Calculated properties

Calculations on a neutral Ge atom on Si's site in 4H-SiC(11-20) surface covered with H atoms (computational cell spanning 1.07 nm^2) with HSE06-D3(BJ)//r2SCAN+rVV10 (remark: r2SCAN+rVV10 missed its lab check) yield a segregation energy from the fifth atomic layer to the top atomic layer (negative if favourable) of -0.24 eV, a segregation energy from the fifth atomic layer to the second atomic layer (negative if favourable) of -0.02 eV, a segregation energy from the fifth atomic layer to the third atomic layer (negative if favourable) of 0.00 eV and a segregation energy from the fifth atomic layer to the fourth atomic layer (negative if favourable) of 0.00 eV.
With HSE06-D3(BJ)//r2SCAN+rVV10, we obtain for a neutral O atom on C's site in 4H-SiC(000-1) surface covered with H atoms (computational cell spanning 0.98 nm^2) (remark: r2SCAN+rVV10 missed its lab check; includes a rearrangement of the surface; other bonds change too) a segregation energy from the fifth atomic layer to the top atomic layer (negative if favourable) of -1.96 eV.
Calculations on a neutral Al atom on Ga's site in adsorbate-free GaN(11-20) (1.14 nm² simulation cell) with HSE06-D3(BJ)//r2SCAN+rVV10 (remark: r2SCAN+rVV10 missed its lab check) yield a segregation energy from the fifth atomic layer to the top atomic layer (negative if favourable) of 0.31 eV, a segregation energy from the fifth atomic layer to the second atomic layer (negative if favourable) of -0.04 eV, a segregation energy from the fifth atomic layer to the third atomic layer (negative if favourable) of 0.03 eV and a segregation energy from the fifth atomic layer to the fourth atomic layer (negative if favourable) of -0.01 eV.
Calculations on a neutral Ge atom on Al's site in clean AlN(11-20) (1.07 nm² cell) with r2SCAN+rVV10 (remark: this method missed its lab check; the reference has a trapped carrier, so it depends on that one's depth) yield a segregation energy from the fifth atomic layer to the top atomic layer (negative if favourable) of -2.30 eV, a segregation energy from the fifth atomic layer to the second atomic layer (negative if favourable) of -0.70 eV, a segregation energy from the fifth atomic layer to the third atomic layer (negative if favourable) of -0.51 eV and a segregation energy from the fifth atomic layer to the fourth atomic layer (negative if favourable) of -0.21 eV.
Calculations on a neutral B atom on Si's site in H-covered 4H-SiC(0001) (0.98 nm² cell) with RPBE//r2SCAN+rVV10 (remark: r2SCAN+rVV10 missed its lab check) yield a segregation energy from the fifth atomic layer to the top atomic layer (negative if favourable) of -0.19 eV, a segregation energy from the fifth atomic layer to the third atomic layer (negative if favourable) of 0.04 eV and a segregation energy from the fifth atomic layer to the top atomic layer, with that site's H gone to the gas as ½ H2 (negative if favourable) of -1.57 eV.
With r2SCAN+rVV10, we obtain for a neutral N atom on C's site in 4H-SiC(11-20) covered with H (1.07 nm² simulation cell) (remark: this method missed its lab check; may include the trapping of the dopant's carrier) a segregation energy from the fifth atomic layer to the top atomic layer (negative if favourable) of 0.27 eV, a segregation energy from the fifth atomic layer to the third atomic layer (negative if favourable) of 0.03 eV, a segregation energy from the fifth atomic layer to the fourth atomic layer (negative if favourable) of 0.00 eV and a segregation energy from the fifth atomic layer to the top atomic layer, with that site's H gone to the gas as ½ H2 (negative if favourable) of -1.73 eV.